We ran r2SCAN meta-GGA on PbTi(PO4)2 (space group C2/c) and found that its hole eff. mass (10° from ab-plane normal) is 2.3 m₀, its b-axis hole mass m_h,b is 4.3 m₀ and its hole mass 10° off the a-axis is 7.1 m₀.

When K2(NO2)(NO3) (space group P1) is calculated with r2SCAN meta-GGA, the hole eff. mass (8° from [110]) is 3.7 m₀ and the hole eff. mass (16° from [1−10]) is 42 m₀.

We ran r2SCAN+U on CrPO4 (chromium orthophosphate) (space group Pnma) and found that its hole eff. mass (a direction) is 2.2 m₀, its c-axis hole effective mass is 3.6 m₀ and its b-axis hole mass m_h,b is 5.9 m₀.

When lithium radium rhodium fluoride (LiRaRhF6) (space group P312) is calculated with r2SCAN meta-GGA, the valence-band hole effective mass within the ab plane is 30 m₀ and the c-axis hole effective mass is 13 m₀.

When sodium barium palladium hydride (NaBaPdH3) (space group P6_3/mmc) is calculated with r2SCAN meta-GGA, the valence-band hole effective mass within the ab plane is 0.76 m₀ and the c-axis hole effective mass is 1.4 m₀.

When holmium lutetium nitride (Ho2LuN3) (space group P-3m1) is calculated with r2SCAN meta-GGA, the valence-band hole effective mass within the ab plane is 0.46 m₀ and the c-axis hole effective mass is 0.48 m₀.

We ran r2SCAN+U+rVV10 on potassium vanadium iodide (K2VI5) (space group C2) and found that its hole effective mass at 9° from the normal to the bc plane is 3.5 m₀, its effective mass of holes at 9° to the c-axis is 13 m₀ and its b-axis hole mass m_h,b is 29 m₀.

We ran r2SCAN+rVV10 on rubidium potassium calcium bromide (Rb2KCaBr5) (space group Immm) and found that its b-axis hole mass m_h,b is 0.62 m₀ and its c-axis hole effective mass is 43 m₀.

We ran r2SCAN+rVV10 on barium antimonide (BaSb) (space group P-62m) and found that its valence-band hole effective mass within the ab plane is 1.1 m₀ and its c-axis hole effective mass is 0.46 m₀.

When MoP2O7 (space group P2_1) is calculated with r2SCAN+U, the b-axis hole mass m_h,b is 6.3 m₀, the hole mass 18° off the a-axis is 10 m₀ and the hole eff. mass (18° from ab-plane normal) is 18 m₀.

When TlIBr2 (space group R-3m) is calculated with r2SCAN+rVV10, the valence-band hole effective mass within the ab plane is 4.0 m₀ and the c-axis hole effective mass is 1.5 m₀.

We ran r2SCAN+U on FeIn(AsO4)2 (space group I-4m2) and found that its valence-band hole effective mass within the ab plane is 2.9 m₀ and its c-axis hole effective mass is 7.8 m₀.